Calculated properties

CrNi3 (space group Pmmm), +0.5% biaxial strain in the (001) plane
functional: PET-OMat-S (machine-learned potential)
cell volume per atom: 11 Å³ per atom

Cu3AsSe4 (space group P-43m), -2% uniaxial strain along [001]
functional: r²SCAN
cell volume per atom: 21 Å³ per atom